At the r2SCAN+rVV10 with HSE06 band edges level, substitutional Ge on the B site (GeB) in Sn₅(BF₄)F₉ [No. 14] shows an unpaired-spin count for q = +1 of 0.00, an unpaired-spin count for q = 0 of 1 and an unpaired-spin count for q = -1 of 0.00.

According to r2SCAN+rVV10 with HSE06 band edges, a Se vacancy defect (VSe) in Ra₂SrSe₃ [No. 164] (site 2d at 1/3 2/3 0.85) (remark: further charges may be stable) has a 300 K emission peak width (FWHM) for capture of a VBM hole by the +1 charge state of 0.42 eV.

According to r²SCAN, a neutral Fe vacancy in MoFe4Al3 [P4/mmm] (Fe-rich) has an E_f of 0.90 eV.

According to r²SCAN, TiNbO₄ [No. 8] has a net magnetization of 0.00 Bohr magnetons per atom.

At the r2SCAN+rVV10 level, alpha-mercuric iodide(114) [No. 137] (terminated by half a plane of I over half a plane of Hg, half a plane of I and I) shows a surface formation energy of 0.21 J/m2.

At the r2SCAN+rVV10 level, C₁₂H₂₄INaO₆(11-20) [No. 148] (terminated by H (out of HO) over H (out of 3 H), HC and O and, on the other side, terminated by H over 2 H (out of 3 H), C, HO, O (out of HO) and C) shows a mean surface excess energy per unit area of 0.21 J/m2 and a half the trace of the mean surface stress tensor (tensile positive) of 0.1 N/m.

According to r²SCAN, a random mixed crystal of (Co₀.₂₅Ni₀.₇₅)₂MnGa [No. 225] has a formation energy per atom of -0.38 eV atom⁻¹.

According to r2SCAN with HSE06 band edges, a S antisite on the Zn site (SZn) in CdZn₂S₃ [No. 9] (site 4a at 0.0 0.25 0.5, in the growth that favours it most) has a formation energy in the +2 charge state with the Fermi level at the valence band maximum of 1.25 eV, a formation energy in the +1 charge state with the Fermi level at the valence band maximum of 1.50 eV, a formation energy in the 0 charge state with the Fermi level at the valence band maximum of 2.31 eV, a formation energy in the -1 charge state with the Fermi level at the valence band maximum of 4.12 eV and a formation energy in the -2 charge state with the Fermi level at the valence band maximum of 6.06 eV.